Simulation summary

crystal & space group & case & method & remark & result \\
\hline
tetragonal Pd5CdAs & P4/mmm, #123 & - & DFT-PBEsol & - & density of states within about 0.2 eV of the Fermi level 0.351 states/eV per atom \\
AuSiAs & R3m & - & DFT (LDA) & doubtful: it includes the strain energy of another functional's geometry & formation energy 0.0 eV per atom \\
monoclinic HfVSe4 & P2/m, #10 & - & rVV10 & - & volume 23 Å³ per atom \\
tetragonal Hg2GeTe4 & I-4, #82 & [001], [100] shear strain component = +3.38% & DFT (r2SCAN) & without LO-TO splitting & highest zone-center phonon frequency 229 cm⁻¹ \\